DFT-r2SCAN gives W5Ta4 [#12] a mass density of 18.15 g/cc, a mean NN distance of 2.757 angstrom, a lattice parameter a of 10.23 angstrom, a unit cell dimension b of 3.211 angstrom, a lattice constant c of 9.690 angstrom and an angle β between the conventional lattice vectors a and c of 109.2 °.

DFT-r2SCAN gives BaIrZn3 [#107] a mass density of 8.014 g/cc, a mean NN distance of 2.653 angstrom, a lattice parameter a of 4.704 angstrom, a lattice constant c of 9.845 angstrom and an average of the 5 shortest interatomic distances from the Ir site of 2.497 angstrom.

DFT-r2SCAN predicts that MgZn5Te6 [P3m1] has a mass density of 5.256 g/cc, a mean NN distance of 2.657 angstrom, a lattice parameter a of 4.356 angstrom, a lattice constant c of 21.48 angstrom and an average of the 4 shortest interatomic distances from the Te site of 2.674 angstrom.

DFT-r2SCAN gives LaTi2InC [#123] a mass density of 5.978 g/cc, a mean NN distance of 2.467 angstrom, a lattice parameter a of 4.427 angstrom, a lattice constant c of 5.122 angstrom and an average of the 12 shortest interatomic distances from the In site of 3.300 angstrom.

DFT-r2SCAN predicts that CoNiCuSn2 [#156] has a mass density of 8.942 g/cc, a mean NN distance of 2.510 angstrom, a lattice parameter a of 4.176 angstrom, a lattice constant c of 5.148 angstrom and a mean radius of the first coordination shell around the tin site of 2.620 angstrom.

DFT-r2SCAN gives Hf2ZrAg [P4/mmm] a mass density of 10.95 g/cc, a mean NN distance of 3.030 angstrom, a lattice parameter a of 3.189 angstrom, a lattice constant c of 8.291 angstrom and an average of the 8 shortest interatomic distances from the Zr site of 3.132 angstrom.

DFT-r2SCAN gives Hf2Pb [#139] a mass density of 13.93 g/cc, a mean NN distance of 3.082 angstrom, a lattice parameter a of 3.700 angstrom, a lattice constant c of 9.829 angstrom and an average of the 14 shortest interatomic distances from the Hf site of 3.290 angstrom.

DFT-r2SCAN predicts that SrRuFeB2 [#119] has a mass density of 5.639 g/cc, a mean NN distance of 2.302 angstrom, a lattice parameter a of 3.819 angstrom, a lattice constant c of 10.75 angstrom and an average of the 4 shortest interatomic distances from the Ru site of 2.053 angstrom.

DFT-r2SCAN predicts that Hf2SnN [R-3m] has a mass density of 12.10 g/cc, a mean NN distance of 2.453 angstrom, a lattice parameter a of 3.253 angstrom, a lattice constant c of 22.00 angstrom and an average of the 3 shortest interatomic distances from the Hf site of 2.246 angstrom.

DFT-r2SCAN gives Nb4Ru2Mo3 [P-3m1] a mass density of 9.836 g/cc, a mean NN distance of 2.743 angstrom, a lattice parameter a of 4.500 angstrom, a lattice constant c of 8.295 angstrom and an average of the 8 shortest interatomic distances from the Ru site of 2.753 angstrom.

DFT-HSE06 predicts that Ca2SnGeTe4 [#10] has a mass density of 5.179 g/cc, a mean NN distance of 3.115 angstrom, a lattice parameter a of 7.705 angstrom, a unit cell dimension b of 4.444 angstrom, a lattice constant c of 7.757 angstrom and an angle β between the conventional lattice vectors a and c of 109.3 °.

DFT-PBEsol gives SrZrPd2 [#123] a mass density of 7.594 g/cc, a mean NN distance of 2.925 angstrom, a lattice parameter a of 3.408 angstrom, a lattice constant c of 7.375 angstrom and an average of the 8 shortest interatomic distances from the Sr site of 3.309 angstrom.

DFT-r2SCAN predicts that Mg3ZnSTe3 [#160] has a mass density of 3.895 g/cc, a mean NN distance of 2.545 angstrom, a lattice parameter a of 8.771 angstrom, a lattice constant c of 10.62 angstrom and an average of the 4 shortest interatomic distances from the Mg site of 2.707 angstrom.

DFT-r2SCAN gives PtAg [#194] a mass density of 15.69 g/cc, a mean NN distance of 2.792 angstrom, a lattice parameter a of 2.792 angstrom, a lattice constant c of 9.498 angstrom and an average of the 12 shortest interatomic distances from the Ag site of 2.831 angstrom.

DFT-r2SCAN gives Cd3Zn4S7 [#160] a mass density of 4.448 g/cc, a mean NN distance of 2.384 angstrom, a lattice parameter a of 3.940 angstrom, a lattice constant c of 68.56 angstrom and an average of the 4 shortest interatomic distances from the S site of 2.428 angstrom.

DFT-r2SCAN gives ordered Hf0.5Ti0.5Si [#38] a mass density of 7.373 g/cc, a mean NN distance of 2.513 angstrom, a lattice parameter a of 3.658 angstrom, a unit cell dimension b of 3.624 angstrom, a lattice constant c of 9.600 angstrom and an average of the 7 shortest interatomic distances from the Hf site of 2.700 angstrom.